First-principles data

compound & symmetry & method & density [g/cm³] & average nearest-neighbor distance [angstrom] & unit-cell parameter a [angstrom] & unit-cell parameter c [angstrom] & mean bond length at the Y site for 3-fold coordination [angstrom] & mean bond length at the Lu site for 3-fold coordination [angstrom] \\
\hline
Al2 Lu1 O6 Y1 & R32 & PBE & 6.734 & 1.964 & 5.280 & 12.68 & 2.228 & 2.183 \\